Simulation summary

Task: estimate the DFT (PBEsol) result for Rb₂PbSnIBr₅ (space group Pmmm, No. 47).
Answer: mean electron effective mass 0.13 electron masses

Q: What does DFT-LDA give for Hg2Zn5S6Se (space group R3m)?
A: The formation energy is -0.69 eV per atom.